First-principles data

4H-SiC, complex formed by phosphorus on the silicon site and phosphorus on the carbon site, 4H polytype, charge 0, Cs symmetry, atom: the defect's P, with 3 C, 1 P and 3 Si as neighbours by r²SCAN => single-atom (Einstein) wavenumber (stiffest axis, with all other atoms held) 522 cm-1, single-atom (Einstein) wavenumber (middle axis, with all other atoms held) 520 cm-1, single-atom (Einstein) wavenumber (softest axis, with all other atoms held) 336 cm-1
c-In$_{2}$O$_{3}$, complex formed by an oxygen interstitial and silicon on the indium site, charge -1, C1 symmetry, atom: the defect's O, with 1 Si, 3 In and 6 O as neighbours by r²SCAN (remark: further local modes may be missing) => single-atom (Einstein) wavenumber (stiffest axis, with all other atoms held) 843 cm-1, single-atom (Einstein) wavenumber (middle axis, with all other atoms held) 497 cm-1, single-atom (Einstein) wavenumber (softest axis, with all other atoms held) 373 cm-1
ferroelectric orthorhombic HfO$_{2}$, complex formed by an oxygen interstitial and an oxygen interstitial, charge -4, at a 3-fold site of O, C1 symmetry, atom: the defect's O with the shorter distance to its nearest Hf, with 3 Hf and 4 O as neighbours by r²SCAN => single-atom (Einstein) wavenumber (stiffest axis, with all other atoms held) 693 cm-1, single-atom (Einstein) wavenumber (middle axis, with all other atoms held) 553 cm-1, single-atom (Einstein) wavenumber (softest axis, with all other atoms held) 418 cm-1
wurtzite AlN (P63mc), Sc on Al's site next to interstitial N, charge +1, Cs symmetry, atom: the defect's N, with 1 N, 1 Al and 1 Sc as neighbours by r²SCAN => single-atom (Einstein) wavenumber (stiffest axis, with all other atoms held) 1207 cm-1, single-atom (Einstein) wavenumber (middle axis, with all other atoms held) 520 cm-1, single-atom (Einstein) wavenumber (softest axis, with all other atoms held) 162 cm-1